DFT results

formula; space group; functional; result
Eu2Co3O8; C2/m; r2SCAN+U; maximum spin moment within an atomic sphere 5.96 μB
Al3Pd2Ca3; Pnma; r2SCAN; "mean Bader charge on calcium atoms 1.35 e; mean Bader charge on palladium atoms -2.63 e; mean Bader charge on aluminum atoms 0.40 e"